Within r2SCAN+rVV10, GaN (wurtzite), Mg content 6.25% and W content 2.08% of cation sites (stress-free, one quasi-random Ga44Mg3WN48 cell) is found to have a cell volume normalized per cation site of 22.91 Å3, a c/a ratio of 1.623 and a ⟨u⟩ of 0.3778.
Within HSE06 (partly with r2SCAN force constants) + T-matrix and Boltzmann transport, the Er<sub>Si</sub> defect in 4H-silicon carbide (4H polytype, quasi-cubic (k) Si site, charge -1, no free-carrier scattering, 1e20 defects/cm³) (remark: the same calculation in r2SCAN missed its lab check on dopants that give free carriers; the defect's scattering is probably a little low; from a small supercell, whose images affect the defect strongly) is found to have an average phonon-defect relaxation rate 1/τ at 2 THz, force-constant change only of 0.46 ns⁻¹, an average phonon-defect relaxation rate 1/τ at 3 THz, force-constant change only of 3.0 ns⁻¹, an average phonon-defect relaxation rate 1/τ at 4 THz, force-constant change only of 15 ns⁻¹, an average phonon-defect relaxation rate 1/τ at 6 THz, force-constant change only of 330 ns⁻¹, an average phonon-defect relaxation rate 1/τ at 8 THz, force-constant change only of 120 ns⁻¹ and an average phonon-defect relaxation rate 1/τ at 12 THz, force-constant change only of 51 ns⁻¹.
Within r²SCAN, the Pt<sub>i</sub> defect in gallium nitride (GaN) (charge +2) (remark: such values missed their lab check) is found to have a ΔE<sub>B</sub>(N 1s) w.r.t. perfect bulk (initial-state approx., 1 atom, 1.8 Å from defect center) of 2.13 eV, an initial-state N 1s core-level binding-energy shift relative to the perfect crystal, averaged over 2 atoms 2.2 Å from the defect center of 1.68 eV, an initial-state N 1s core-level binding-energy shift relative to the perfect crystal, averaged over 2 atoms 3.1 Å from the defect center of 0.70 eV, an initial-state N 1s core-level binding-energy shift relative to the perfect crystal, averaged over 2 atoms 3.3 Å from the defect center of 0.97 eV, a ΔE<sub>B</sub>(N 1s) w.r.t. perfect bulk (initial-state approx., 1 atom, 3.4 Å from defect center) of 0.67 eV and a ΔE<sub>B</sub>(N 1s) w.r.t. perfect bulk (initial-state approx., 1 atom, 3.6 Å from defect center) of 0.98 eV.
Within rev-vdW-DF2, PtF<sub>3</sub>(ads) on PtSi(011) (b < a < c setting) with outermost Si layer (remark: some starts fell apart, so it may be short-lived) is found to have a d<sub>min</sub>(Pt–Si), adsorbate Pt to surface Si of 2.28 Å, a nearest-neighbour distance from adsorbate Pt to surface Pt of 2.78 Å, a d<sub>min</sub>(F–Si), adsorbate F to surface Si of 1.67 Å and a longest Pt-F bond length in the adsorbate of 2.33 Å.
the SiH<sub>2</sub>Cl adsorbate on a C54-type TiSi<sub>2</sub>(111) slab with Si termination and 3.7 preadsorbed N(CH<sub>3</sub>)<sub>2</sub> per nm² (1.36 nm² cell) was studied in rev-vdW-DF2 (remark: the layer rearranges into a higher form than its reference, and a lower one may exist), where its q<sub>Bader</sub>(ads) equals -0.28 e, its change in work function due to adsorption equals 0.43 eV and its wavenumber of the stiffest harmonic adsorbate mode equals 2104 cm^-1.
Within r2SCAN + transition-state theory, H_i in amorphous Ga<sub>2</sub>O<sub>3</sub> (180-atom sample no. 1) (remark: a learned potential made the glass; not checked against measurements) is found to have a H/D diffusivity ratio, D<sub>H</sub>/D<sub>D</sub>, at 100 °C of 1.1, a H/D diffusivity ratio, D<sub>H</sub>/D<sub>D</sub>, at 200 °C of 1.1, a H/D diffusivity ratio, D<sub>H</sub>/D<sub>D</sub>, at 300 °C of 1.1 and a H/D diffusivity ratio, D<sub>H</sub>/D<sub>D</sub>, at 400 °C of 1.1.
the gas-phase dissociative ionization e⁻ + InCl2(NMe2) → InCl2 + NMe2⁺ + 2 e⁻ was studied in CCSD(T)//ωB97X-D3(BJ) (remark: not checked against measurements; a ground state's spin is unsure; the ion is taken intact, though it has a lower isomer), where its thermodynamic threshold (T = 0 K) equals 11.43 eV.
the reaction MoOCl4(g) + 3 SiH4(g) → Mo(s) + 2 SiCl2(g) + SiH3OH(g) + 4 H2(g) was studied in CCSD(T) with measured sublimation enthalpies, where its 298 K reaction enthalpy equals -1.66 eV.
the reaction COH* → CO* + H* on Al/Ni-terminated NiAl(110) was studied in r2SCAN+rVV10//rev-vdW-DF2 (remark: not checked against measurements), where its reaction energy E<sub>rxn</sub>, non-interacting separate adsorbates equals -1.18 eV.
Within HSE, interstitial hydrogen near the interface between amorphous Al<sub>2</sub>O<sub>3</sub> and the underlying amorphous In<sub>3</sub>GaZn<sub>2</sub>O<sub>8</sub> (2.8 Å into the amorphous In3GaZn2O8 from interface 1, bonded to 1 O at charge +1, bonded to 1 In + 1 Zn at charge -1) (remark: one site in one model) is found to have a net spin moment, q = 0 of 1 Bohr magnetons, a shortest bond length of the H atom, to Zn, charge state 0 of 1.826 Å, an IAO charge of the H atom, charge state 0 of -0.04 e and a Hirshfeld spin moment of the H atom carrying the most spin, charge state 0 of 0.42 Bohr magnetons.
Within r²SCAN, crystalline InGaZnO<sub>4</sub> (R3m) containing 7.7×10²⁰ cm⁻³ of substitutional Al on 6.25% of the In positions (crystal with Ga and Zn in separate layers, periodic array of neutral dopants, at the undoped r2SCAN lattice) (remark: not checked against measurements) is found to have an average linear lattice expansion if the cell were free to relax of -0.287 %, a lattice strain parallel to c on releasing the cell constraint of -0.073 %, a basal-plane strain upon cell relaxation of -0.393 %, a linear lattice dilation per unit dopant density of -3.74 Å3 and a theoretical bandgap variation arising from impurity-induced lattice strain alone of 0.028 eV.
Within optB88-vdW//rev-vdW-DF2, the reaction Ru(chd)(CO)3* → Ru(cyclo[CH2CHCHCHCHCH])(CO)3* + H* on Ru(0001) precovered with 7.5 CO per nm² (1.59 nm² cell, chd: 1,3-cyclohexadiene) (remark: this method puts whole depositions too far uphill) is found to have a reaction energy E<sub>rxn</sub>, non-interacting separate adsorbates of 0.20 eV.
Within PBE0-D3(BJ)//ωB97X-D3(BJ), the gas-phase dissociative electron attachment e⁻ + Al(nBu)Cl2 → AlCl2 + nBu⁻ (remark: not checked against measurements) is found to have a thermodynamic threshold (T = 0 K) of 3.46 eV.
Within PBE0-D3(BJ)//ωB97X-D3(BJ), the gas-phase ion-pair formation e⁻ + ZnEtF → ZnF⁻ + C2H5⁺ + e⁻ (remark: not checked against measurements) is found to have a thermodynamic threshold (T = 0 K) of 9.17 eV.
Within transition-state theory on rev-vdW-DF2//r2SCAN+rVV10, the reaction Ge-H* + SiH4 → Ge-SiH3* + H2 on Si0.5Ge0.5(100)-(2×1), with one H on each dimer atom (1.22 nm² cell, gas at 10 Pa) (remark: not checked against measurements; one random arrangement of the alloy) is found to have a log10(k<sub>des</sub>/s⁻¹) of the gaseous product at 250 °C of 12.6.
Lu-substituted wurtzite GaN (25% cation-site substitution) (stress-free, one quasi-random Ga36Lu12N48 cell) was studied in r2SCAN+rVV10 (remark: not checked against measurements), where its a-axis length equals 3.312 Å and its cell parameter c equals 5.242 Å.